First-principles data

1. reaction chain-C6* → CCCCC* + C* on Al-terminated γ-TiAl(110), chain-C6: a chain of bare carbon atoms: harmonic transition-state theory on RPBE//rev-vdW-DF2 (remark: the surface itself rearranges; a much lower path may exist) log10 k_f(200 °C) in s⁻¹ -1.6, log10 k_f(300 °C) in s⁻¹ 1.0, log10 k_f(400 °C) in s⁻¹ 2.8, log₁₀(k_−1/s⁻¹), reverse step, per site with θ = 1 for each reacting adsorbate, T = 300 °C -1.3
2. SiCl₃I(a) → SiCl₂I(a) + Cl(a) on the Si-terminated (111) face of CoSi₂: harmonic transition-state theory on RPBE//rev-vdW-DF2 (remark: the reactant is unbound in this method, so this means little) log10 k_f(200 °C) in s⁻¹ -1.0, log10 k_f(300 °C) in s⁻¹ 1.5, log10 k_f(400 °C) in s⁻¹ 3.3